amorphous InGaO_x (In/Ga = 2/1), O atom (bonded to 2 In and 1 Ga at 1.81 to 2.18 Å), quenched structure 3, no defects by LAK on r2SCAN geometries (remark: such values missed their lab check; a learned potential made the glass) => ¹⁷O C_Q 4.95 MHz
a-Ga2O3, O atom (bonded to 3 Ga; 3.62 Å from the defect) at interstitial H (charge -1; as a hydroxyl; nearest metals Ga at 2.4 Å, Ga at 2.4 Å, Ga at 2.9 Å, Ga at 3.3 Å and Ga at 3.4 Å) by LAK on r2SCAN geometries (remark: such values missed their lab check; a learned potential made the glass; metals trap two of the electrons; includes a lasting rearrangement of the glass) => ¹⁷O C_Q 5.26 MHz
amorphous Ga-Zn oxide (Ga:Zn = 5:1), O atom (bonded to 2 Ga and 2 Zn; 3.83 Å from the defect) at an O vacancy holding one H (charge +1; as H on metal; the missing O was bonded to 3 Ga; nearest metals Ga at 1.6 Å, Ga at 1.9 Å, Ga at 3.0 Å, Ga at 3.2 Å and Ga at 3.6 Å) by HSE06 on r2SCAN geometries (remark: such values missed their lab check; a learned potential made the glass; includes a lasting rearrangement of the glass) => ¹⁷O C_Q 4.34 MHz
amorphous Ga-Zn oxide (Ga:Zn = 1:5), O atom (bonded to 1 Ga and 3 Zn; 3.21 Å from the defect) at an O vacancy holding two H (charge 0; as two H on metals; the missing O was bonded to 1 Ga and 3 Zn; nearest metals Ga at 1.6 Å, Zn at 2.1 Å, Zn at 2.2 Å, Zn at 3.0 Å and Zn at 3.5 Å) by HSE06 on r2SCAN geometries (remark: such values missed their lab check; a learned potential made the glass; includes a lasting rearrangement of the glass) => ¹⁷O C_Q 2.97 MHz